Computed values

Task: estimate the r2SCAN result for Pb2PtO6 in Pnnm, No. 58.
Answer: electron DOS mass mde 0.68 mₑ, conduction-band effective DOS at room temperature 1.4e+19 cm⁻³, gap to the next-higher conduction band 1.37 eV, valence-band hole effective mass 3.1 mₑ, m*_DOS,h 5.2 mₑ and effective density of states in the valence band at room temperature 3e+20 cm⁻³

Q: What does r2SCAN+rVV10 give for C10H10CdCl2N2 in P2_1/c, No. 14?
A: The electron DOS mass mde is 5.0 mₑ, the conduction-band effective DOS at room temperature is 2.8e+20 cm⁻³, the gap to the next-higher conduction band is 0.00 eV, the valence-band hole effective mass is 2.5 mₑ, the m*_DOS,h is 5.4 mₑ and the effective density of states in the valence band at room temperature is 3.2e+20 cm⁻³.

Task: estimate the r2SCAN result for LiTaIrGa in F-43m.
Answer: electron DOS mass mde 0.84 mₑ, conduction-band effective DOS at room temperature 1.9e+19 cm⁻³, gap to the next-higher conduction band 0.86 eV, valence-band hole effective mass 0.36 mₑ, m*_DOS,h 1.2 mₑ and effective density of states in the valence band at room temperature 3.2e+19 cm⁻³

Q: What does r2SCAN+rVV10 give for K2BaO2 in P-3m1, No. 164?
A: The electron DOS mass mde is 0.45 mₑ, the conduction-band effective DOS at room temperature is 7.5e+18 cm⁻³, the gap to the next-higher conduction band is 2.42 eV, the valence-band hole effective mass is 5.7 mₑ, the m*_DOS,h is 11 mₑ and the effective density of states in the valence band at room temperature is 8.9e+20 cm⁻³.

Task: estimate the r2SCAN+rVV10 result for In3AlAs4 in P-43m, No. 215.
Answer: electron DOS mass mde 0.056 mₑ, conduction-band effective DOS at room temperature 3.3e+17 cm⁻³, gap to the next-higher conduction band 1.07 eV, valence-band hole effective mass 0.51 mₑ, m*_DOS,h 2.0 mₑ and effective density of states in the valence band at room temperature 7.2e+19 cm⁻³

Q: What does r2SCAN give for Sr6BiAl(BO3)6 in R-3, No. 148?
A: The electron DOS mass mde is 12 mₑ, the conduction-band effective DOS at room temperature is 1.1e+21 cm⁻³, the gap to the next-higher conduction band is 0.00 eV, the valence-band hole effective mass is 4.0 mₑ, the m*_DOS,h is 7.4 mₑ and the effective density of states in the valence band at room temperature is 5e+20 cm⁻³.

Task: estimate the r2SCAN result for LuP5O14 in C2/c.
Answer: electron DOS mass mde 0.54 mₑ, conduction-band effective DOS at room temperature 9.8e+18 cm⁻³, gap to the next-higher conduction band 0.66 eV, valence-band hole effective mass 7.7 mₑ, m*_DOS,h 5.4 mₑ and effective density of states in the valence band at room temperature 3.2e+20 cm⁻³

Task: estimate the r2SCAN+rVV10 result for C11H13N5O4 in P2_1, No. 4.
Answer: electron DOS mass mde 6.8 mₑ, conduction-band effective DOS at room temperature 4.5e+20 cm⁻³, gap to the next-higher conduction band 0.00 eV, valence-band hole effective mass 9.5 mₑ, m*_DOS,h 7.3 mₑ and effective density of states in the valence band at room temperature 5e+20 cm⁻³

Task: estimate the r2SCAN result for RbBe2(BO3)F2 in R32, No. 155.
Answer: electron DOS mass mde 0.55 mₑ, conduction-band effective DOS at room temperature 1e+19 cm⁻³, gap to the next-higher conduction band 1.97 eV, valence-band hole effective mass 3.6 mₑ, m*_DOS,h 7.3 mₑ and effective density of states in the valence band at room temperature 5e+20 cm⁻³

Q: What does r2SCAN give for KEr(SO4)2 in P2_1/c, No. 14?
A: The electron DOS mass mde is 4.3 mₑ, the conduction-band effective DOS at room temperature is 2.2e+20 cm⁻³, the gap to the next-higher conduction band is 0.00 eV, the valence-band hole effective mass is 21 mₑ, the m*_DOS,h is 17 mₑ and the effective density of states in the valence band at room temperature is 1.8e+21 cm⁻³.

Q: What does r2SCAN+U give for Ta2MoO6 in P4_2/mnm, No. 136?
A: The electron DOS mass mde is 1.7 mₑ, the conduction-band effective DOS at room temperature is 5.7e+19 cm⁻³, the separation between the lowest conduction band and the next one of the same spin is 0.66 eV, the valence-band hole effective mass is 1.7 mₑ, the m*_DOS,h is 7.1 mₑ and the effective density of states in the valence band at room temperature is 4.7e+20 cm⁻³.

Q: What does r2SCAN+rVV10 give for C8H16N2O6Zn in P2_1/c, No. 14?
A: The electron DOS mass mde is 8.2 mₑ, the conduction-band effective DOS at room temperature is 5.9e+20 cm⁻³, the gap to the next-higher conduction band is 0.00 eV, the valence-band hole effective mass is 3.6 mₑ, the m*_DOS,h is 9.1 mₑ and the effective density of states in the valence band at room temperature is 6.9e+20 cm⁻³.

Task: estimate the r2SCAN result for LuPO4 in I41/a.
Answer: electron DOS mass mde 5.1 mₑ, conduction-band effective DOS at room temperature 2.9e+20 cm⁻³, gap to the next-higher conduction band 0.21 eV, valence-band hole effective mass 6.4 mₑ, m*_DOS,h 17 mₑ and effective density of states in the valence band at room temperature 1.7e+21 cm⁻³

Task: estimate the r2SCAN+rVV10 result for C17H12Cl2N2O2Pb in P-1.
Answer: electron DOS mass mde 7.2 mₑ, conduction-band effective DOS at room temperature 4.9e+20 cm⁻³, gap to the next-higher conduction band 0.05 eV, valence-band hole effective mass 7.5 mₑ, m*_DOS,h 5.6 mₑ and effective density of states in the valence band at room temperature 3.3e+20 cm⁻³

Task: estimate the r2SCAN result for Cs2PbF8 in C2/m.
Answer: electron DOS mass mde 33 mₑ, conduction-band effective DOS at room temperature 4.8e+21 cm⁻³, gap to the next-higher conduction band 1.55 eV, valence-band hole effective mass 24 mₑ, m*_DOS,h 16 mₑ and effective density of states in the valence band at room temperature 1.6e+21 cm⁻³

Q: What does r2SCAN+U give for MnGa2O4 in C2/m?
A: The electron DOS mass mde is 0.30 mₑ, the conduction-band effective DOS at room temperature is 4.2e+18 cm⁻³, the separation between the lowest conduction band and the next one of the same spin is 2.60 eV, the valence-band hole effective mass is 2.6 mₑ, the m*_DOS,h is 9.5 mₑ and the effective density of states in the valence band at room temperature is 7.4e+20 cm⁻³.

Q: What does r2SCAN+rVV10 give for C22H24N4O4Zn in P-1?
A: The electron DOS mass mde is 6.8 mₑ, the conduction-band effective DOS at room temperature is 4.5e+20 cm⁻³, the gap to the next-higher conduction band is 1.15 eV, the m*_DOS,h is 19 mₑ, the effective density of states in the valence band at room temperature is 2e+21 cm⁻³ and the energy spacing of the two uppermost valence bands is 0.16 eV.

Q: What does r2SCAN+rVV10 give for Rb2Na3I5 in C2/m, No. 12?
A: The electron DOS mass mde is 0.32 mₑ, the conduction-band effective DOS at room temperature is 4.6e+18 cm⁻³, the gap to the next-higher conduction band is 1.22 eV, the valence-band hole effective mass is 1.8 mₑ, the m*_DOS,h is 2.3 mₑ and the effective density of states in the valence band at room temperature is 8.6e+19 cm⁻³.

Task: estimate the r2SCAN result for LaBSe3 in P21/c.
Answer: electron DOS mass mde 4.6 mₑ, conduction-band effective DOS at room temperature 2.5e+20 cm⁻³, gap to the next-higher conduction band 0.00 eV, valence-band hole effective mass 0.66 mₑ, m*_DOS,h 0.75 mₑ and effective density of states in the valence band at room temperature 1.6e+19 cm⁻³

Q: What does r2SCAN+rVV10 give for C8H21NO3Se in P-1?
A: The electron DOS mass mde is 10 mₑ, the conduction-band effective DOS at room temperature is 8.3e+20 cm⁻³, the gap to the next-higher conduction band is 0.15 eV, the m*_DOS,h is 20 mₑ, the effective density of states in the valence band at room temperature is 2.2e+21 cm⁻³ and the energy spacing of the two uppermost valence bands is 0.00 eV.

Q: What does r2SCAN give for Th(AsO4)Cl in C2/m, No. 12?
A: The electron DOS mass mde is 4.0 mₑ, the conduction-band effective DOS at room temperature is 2e+20 cm⁻³, the gap to the next-higher conduction band is 0.46 eV, the valence-band hole effective mass is 1.8 mₑ, the m*_DOS,h is 9.1 mₑ and the effective density of states in the valence band at room temperature is 6.9e+20 cm⁻³.

Q: What does r2SCAN+rVV10 give for CsRb2Cl3 in P-3m1?
A: The electron DOS mass mde is 0.42 mₑ, the conduction-band effective DOS at room temperature is 7e+18 cm⁻³, the gap to the next-higher conduction band is 1.22 eV, the valence-band hole effective mass is 4.5 mₑ, the m*_DOS,h is 11 mₑ and the effective density of states in the valence band at room temperature is 9.3e+20 cm⁻³.

Q: What does r2SCAN give for KV2IO8 in C2/m, No. 12?
A: The electron DOS mass mde is 1.7 mₑ, the conduction-band effective DOS at room temperature is 5.8e+19 cm⁻³, the gap to the next-higher conduction band is 0.44 eV, the valence-band hole effective mass is 2.8 mₑ, the m*_DOS,h is 2.7 mₑ and the effective density of states in the valence band at room temperature is 1.1e+20 cm⁻³.

Q: What does r2SCAN+U give for Cu2CoSiO5 in C2/m?
A: The electron DOS mass mde is 12 mₑ, the conduction-band effective DOS at room temperature is 1e+21 cm⁻³, the separation between the lowest conduction band and the next one of the same spin is 0.02 eV, the valence-band hole effective mass is 3.7 mₑ, the m*_DOS,h is 3.3 mₑ and the effective density of states in the valence band at room temperature is 1.5e+20 cm⁻³.

Task: estimate the r2SCAN result for ZnAuF6 in P2_1/c, No. 14.
Answer: electron DOS mass mde 4.4 mₑ, conduction-band effective DOS at room temperature 2.3e+20 cm⁻³, separation between the lowest conduction band and the next one of the same spin 0.13 eV, valence-band hole effective mass 5.8 mₑ, m*_DOS,h 7.5 mₑ and effective density of states in the valence band at room temperature 5.2e+20 cm⁻³

Q: What does r2SCAN+rVV10 give for K8P2Po in Immm, No. 71?
A: The electron DOS mass mde is 0.21 mₑ, the conduction-band effective DOS at room temperature is 2.4e+18 cm⁻³, the gap to the next-higher conduction band is 1.15 eV, the valence-band hole effective mass is 5.4 mₑ, the m*_DOS,h is 14 mₑ and the effective density of states in the valence band at room temperature is 1.4e+21 cm⁻³.

Q: What does r2SCAN give for Mg2InTaN4 in I-42m, No. 121?
A: The electron DOS mass mde is 1.3 mₑ, the conduction-band effective DOS at room temperature is 3.8e+19 cm⁻³, the gap to the next-higher conduction band is 1.39 eV, the valence-band hole effective mass is 1.9 mₑ, the m*_DOS,h is 5.1 mₑ and the effective density of states in the valence band at room temperature is 2.9e+20 cm⁻³.

Task: estimate the r2SCAN+rVV10 result for BaAgSeI in R-3m.
Answer: electron DOS mass mde 0.36 mₑ, conduction-band effective DOS at room temperature 5.4e+18 cm⁻³, gap to the next-higher conduction band 0.41 eV, valence-band hole effective mass 1.8 mₑ, m*_DOS,h 2.1 mₑ and effective density of states in the valence band at room temperature 7.4e+19 cm⁻³

Task: estimate the r2SCAN+U result for MnW(PO4)2 in P2_1/m, No. 11.
Answer: electron DOS mass mde 6.2 mₑ, conduction-band effective DOS at room temperature 3.9e+20 cm⁻³, separation between the lowest conduction band and the next one of the same spin 0.93 eV, valence-band hole effective mass 5.9 mₑ, m*_DOS,h 5.2 mₑ and effective density of states in the valence band at room temperature 2.9e+20 cm⁻³

Q: What does r2SCAN give for KNaMgH4 in Cmcm?
A: The electron DOS mass mde is 0.99 mₑ, the conduction-band effective DOS at room temperature is 2.5e+19 cm⁻³, the gap to the next-higher conduction band is 0.00 eV, the valence-band hole effective mass is 1.5 mₑ, the m*_DOS,h is 4.9 mₑ and the effective density of states in the valence band at room temperature is 2.8e+20 cm⁻³.

Q: What does r2SCAN give for Tl2Cd3F8 in C2/m, No. 12?
A: The electron DOS mass mde is 0.61 mₑ, the conduction-band effective DOS at room temperature is 1.2e+19 cm⁻³, the gap to the next-higher conduction band is 1.63 eV, the valence-band hole effective mass is 3.7 mₑ, the m*_DOS,h is 6.6 mₑ and the effective density of states in the valence band at room temperature is 4.3e+20 cm⁻³.

Task: estimate the r2SCAN result for Sr2InIrO6 double perovskite.
Answer: electron DOS mass mde 3.5 mₑ, conduction-band effective DOS at room temperature 1.6e+20 cm⁻³, separation between the lowest conduction band and the next one of the same spin 0.00 eV, valence-band hole effective mass 7.3 mₑ, m*_DOS,h 8.1 mₑ and effective density of states in the valence band at room temperature 5.7e+20 cm⁻³